Simulation summary

1. solid SnF4 [I4/mmm], etch reaction SnF4(s) + 2 HCl(g) → SnF2Cl2(g) + 2 HF(g): ωB97M-V//r²SCAN+rVV10 (remark: only r2SCAN+rVV10 has a lab check's verdict) overall reaction energy per atom removed 1.12 eV
2. bulk ZrF4 [C2/c], etch reaction ZrF4(s) + H(Me2amd)(g) → ZrF3(Me2amd)(g) + HF(g) (Me2amd = N,N'-dimethylacetamidinate): rev-vdW-DF2//r²SCAN+rVV10 (remark: only r2SCAN+rVV10 has a lab check's verdict) overall reaction energy per atom removed 2.23 eV